Compound; Space group; Case; Method; Remark; Substitution energy E_sub [eV]
Mg7Ga4; P-6m2; substitutional Si on the Ga site (SiGa) (11-fold site), 1 out of 12; TM; doubtful: it includes the strain energy of another functional's geometry; 0.1
Y2Sc6O; Fm-3m; Ti substituting for Y, 1 in 8; MACE-MPA-0 (machine-learned potential); -; 0.2